Computed values

| compound | theory | result |
|---|---|---|
| hexagonal Ti (0001)/monoclinic TaAs2 (10-1) interface | r2SCAN+rVV10 | work of separation 3.86 J/m²; shortest distance across 2.46 Å; contact potential -0.35 eV |
| tetragonal AlInAs2 (100) [zincblende (110)]/tetragonal PbTiO3 (100) interface | r2SCAN+rVV10 | work of separation 0.91 J/m²; shortest distance across 1.83 Å; interface dipole 1.17 eV |